Task: estimate the r2SCAN result for FeGaAl intermetallic (I4mm).
Answer: V/N 12.5 A^3/atom

Q: What does PBEsol give for ZrCr2Mn (F-43m)?
A: The V/N is 13.1 A^3/atom.

Q: What does r2SCAN give for aluminum gallium antimonide (AlGaSb2) (R3m) (1 + 1 superlattice)?
A: The V/N is 29.2 A^3/atom.

Q: What does PET-OMat-S (machine-learned potential) give for beryllium zinc selenide (BeZn2Se3) (P3m1)?
A: The V/N is 21.5 A^3/atom.

Task: estimate the rev-vdW-DF2 result for Rh3CuNi4 intermetallic (P4/mmm).
Answer: V/N 12.0 A^3/atom

Q: What does PET-OMAD-S (machine-learned potential) give for YPd3P (I4mm)?
A: The V/N is 16.9 A^3/atom.

Q: What does HSE12 give for VPtAl intermetallic (F-43m)?
A: The V/N is 16.4 A^3/atom.

Q: What does PET-OMat-S (machine-learned potential) give for AsBi2Ga3 (I-4m2)?
A: The V/N is 30.3 A^3/atom.

Task: estimate the PBEsol result for V4In3 intermetallic (P6/mmm) (remark: not the ground state; doubtful).
Answer: V/N 17.0 A^3/atom

Q: What does LDA give for Ge2NbSb2Zr (P4mm) (-3% biaxial strain in the (001) plane)?
A: The V/N is 18.6 A^3/atom.

Task: estimate the OFR2 result for YRhCuZn (F-43m).
Answer: V/N 16.3 A^3/atom

Q: What does rVV10 give for CeHIO (R-3m)?
A: The V/N is 19.1 A^3/atom.